RbKAs3 (Fmmm) | r2SCAN+rVV10 | electron effective mass m* 0.65 m₀
Sr3PbNiO6 (R-3c) | r2SCAN+U | electron effective mass m* 0.43 m₀
4H-strontium manganite (P6_3/mmc, no. 194) | r2SCAN+U | electron effective mass m* 2.50 m₀
C16H12ClNO2S (Cc, no. 9) | r2SCAN+rVV10 | electron effective mass m* 18.00 m₀
Ag2Br2CuI (Cmc2_1, no. 36) | r2SCAN+rVV10 | electron effective mass m* 0.21 m₀
K2HfCl6 (P21/c) | r2SCAN+rVV10 | electron effective mass m* 3.70 m₀
Tl3NpSb2Te6 (C2/m) | r2SCAN+rVV10 | electron effective mass m* 0.21 m₀
magnetoplumbite-type Cr9Ga3O19Sr | r2SCAN+U | electron effective mass m* 2.40 m₀
Sr3SiO (Imma) | r2SCAN+rVV10 | electron effective mass m* 0.20 m₀
Ba4NaO12Re3 (Im-3m, no. 229) | r2SCAN | electron effective mass m* 1.20 m₀
SrCa3S4 (Cmmm) | r2SCAN | electron effective mass m* 0.45 m₀
Cd2Na3O6Ru (C2/m, no. 12) | r2SCAN | electron effective mass m* 2.70 m₀
BrH2Y (R-3m, no. 166) | r2SCAN+rVV10 | electron effective mass m* 0.84 m₀
AgCu2ZrCl8 (P-1) | r2SCAN+rVV10 | electron effective mass m* 9.40 m₀
F6LiScSn (P312, no. 149) | r2SCAN | electron effective mass m* 1.30 m₀
As2CeO8Rb3 (P-3m1, no. 164) | r2SCAN+U | electron effective mass m* 15.00 m₀
Mg2ScCl6 (P-1) | r2SCAN+rVV10 | electron effective mass m* 8.80 m₀
LaPS (Pnma, no. 62) | r2SCAN | electron effective mass m* 0.37 m₀
CoCrS3 (P21/m) | r2SCAN | electron effective mass m* 0.83 m₀
orthorhombic lanthanum gallate | r2SCAN | electron effective mass m* 0.48 m₀
Be2Cs2O5Rb4 (C2/m, no. 12) | r2SCAN | electron effective mass m* 0.40 m₀
H5K3Pd (P4/mbm, no. 127) | r2SCAN | electron effective mass m* 1.10 m₀
BaBe2F8Hg (C2/m, no. 12) | r2SCAN | electron effective mass m* 1.20 m₀
USeI (Pmmn) | r2SCAN+rVV10 | electron effective mass m* 2.40 m₀